First-principles data

AsN9 (space group P21/c) / r2SCAN / magnetic moment per atom 0.00 μB/atom
In15BSb16 (space group Cm) / r2SCAN+rVV10 / magnetic moment per atom 0.00 μB/atom
Ca7MgF16 (111) surface (space group Fm-3m) / r2SCAN / γ_surf 0.47 J/m^2
Ti3FeAs2 (space group P-4m2) / r2SCAN / ΔHf -0.81 eV/atom
Er5P4Se (space group Immm) / r2SCAN (remark: 4f moments left out) / magnetic moment per atom 0.00 μB/atom
Ba2BiInSe5 (space group Cmc21) / HSE06 / theoretical smallest direct band-gap energy Eg,dir 2.09 eV / theoretical band gap in the presence of spin-orbit coupling 1.65 eV; vs experiment: optical gap 1.4 eV (powder, 298 K, diffuse reflectance)
LiCoAs (001) surface (space group P4/nmm), NSP calculation / r2SCAN+rVV10 / electron work function 2.99 eV
Cd(SH)Br (space group P6_3mc) / the study of doping limits (r2SCAN+rVV10, against HSE06's band edges) / n-type pinning energy below the CBM 1.46 eV
YNiB4 (space group I4/mmm) / r2SCAN+rVV10 / modulus of elasticity in shear 150 GPa / elastic modulus (E) 360 GPa
potassium barium orthophosphate (space group Pnma) / r2SCAN+rVV10 / magnetic moment per atom 0.00 μB/atom
ordered InSb0.5As0.5 (space group P-4m2) / r2SCAN+rVV10 / {001} Wulff area fraction 1 %
K6Si2O7 (space group P2_1/c) / G0W0 from r2SCAN / theoretical spin-orbit-corrected G0W0 minimum direct gap 6.83 eV / theoretical Eg,dir − Eg (G0W0+SOC) 0.00 eV
V2Fe3Pt3 (space group P4/mmm) / r2SCAN / ΔHf -0.38 eV/atom
Pu2Ni2Sn (space group P4/mbm) / r2SCAN+rVV10 / maximum local magnetic moment 4.59 μ_B / μ_0M_s 0.00 T / unsigned degree of spin polarisation at EF 0.00 % / energy change from FM to the most stable non-FM ordering -16 meV per magnetic atom
Ni2VTe3 (10-1) surface (space group P2_1/m) / r2SCAN / γ_surf 0.06 J/m^2
Cu3VSe3S (space group R3m) / HSE06 / theoretical band gap 1.73 eV
SrCu4F12 (space group C2/m) / r2SCAN+U / B0 42 GPa
K16Na16GeO3(TeO3)15 (space group P3) / r2SCAN / calculated density 3.59 g/cm^3 / signed distance to the hull of all other phases (positive above) 56 meV per atom / crystal binding energy relative to isolated atoms 3.73 eV/atom
Ca3SnSe4 (space group P4/mmm) / evGW0 from r2SCAN / minimum direct band gap (evGW0) 0.97 eV
rhombohedral aluminium carbide (space group R-3m) / r2SCAN, for its lowest face / E_surf 1.22 J/m^2 / ionisation potential (IP) of the facet 4.13 eV
TaPt6Zn (space group P4/mmm) / r2SCAN / ΔHf -0.64 eV/atom
In2SiTe6 (space group C2/c) / r2SCAN / calculated density 4.75 g/cm^3 / signed distance to the hull of all other phases (positive above) 96 meV per atom / crystal binding energy relative to isolated atoms 2.77 eV/atom
Cu2MgGeSe4 (space group Pmn2_1) / r2SCAN / average volume per atom 22.6 A^3/atom
Li3Mg5PbBi3 (10-17) surface (space group R3m) / r2SCAN / γ_surf 0.48 J/m^2